Al(EtCp)Cl2 adsorbed on Al-terminated Ni2Al3(10-11) | r²SCAN+rVV10//rev-vdW-DF2 (remark: the same calculation in rev-vdW-DF2 missed its lab check on binding energies) | adsorption free energy in the harmonic approximation at 200 °C and 10 Pa -1.18 eV | adsorption free energy in the harmonic approximation at 300 °C and 10 Pa -0.91 eV | adsorption free energy in the harmonic approximation at 400 °C and 10 Pa -0.65 eV
Al(N(CH3)2)2(Me-amd) adsorbed on Al/Ni-terminated NiAl(110), Me-amd: N,N'-dimethylacetamidinate | rev-vdW-DF2 (remark: this method missed its lab check on binding energies) | adsorption free energy in the harmonic approximation at 300 °C and 10 Pa 0.02 eV